DFT results

[r²SCAN+rVV10 with HSE06 band edges] Ba5SnTe6 (space group C2/m), barium-site lanthanum (La_Ba), position 2a, x/a = 0, y/b = 0, z/c = 0: transition level ε(+1/0) measured from the VBM = 2.29 eV, transition level ε(+1/0) measured down from the CBM = 0.01 eV
[r2SCAN] Ti8ON7(311) (space group Fm-3m), outermost layer Ti (out of 3 Ti), subsurface Ti and, on the other side, outermost layer 2 Ti (out of 3 Ti), subsurface 4 N: average surface energy of the two slab faces = 2.60 J m-2, mean direction-averaged surface stress (tensile positive) = 1.3 N/m
[HSE06] half-Heusler TiRhSb(110), outermost layer TiRhSb, subsurface TiRhSb, from the bulk band edges: ionization potential (IP) = 4.62 eV
[r2SCAN] Hf3Zr5N8(0001) (space group R-3m), outermost layer a half layer of Zr, subsurface 4 N: average surface energy of the two slab faces = 2.88 J m-2, mean direction-averaged surface stress (tensile positive) = 1.1 N/m
[r²SCAN+rVV10] Zn2GaCr3Te8(10-11) (space group R-3m), outermost layer Cr, subsurface Zn and, on the other side, outermost layer Zn, subsurface 3 Te: average surface energy of the two slab faces = 0.74 J m-2, mean direction-averaged surface stress (tensile positive) = -0.1 N/m
[r²SCAN+U] Fe3F8·2H2O(111) (space group P-1), outermost layer 2 H, subsurface O, a half layer of F and F: E_CBM − E_SS (lowest unoccupied surface state) = 0.24 eV, tensile surface stress τ averaged over in-plane directions = 0.6 N/m
[HSE06] SrAg2SiS4 (space group I222), N on S's site: transition level ε(0/−1) measured from the VBM = 0.04 eV, transition level ε(0/−1) measured down from the CBM = 1.67 eV
[r²SCAN+U+rVV10] CaFe2Cl6 (space group C2/m): shortest Fe–Cl bond length = 2.48 Å, shortest Ca–Cl bond length = 2.70 Å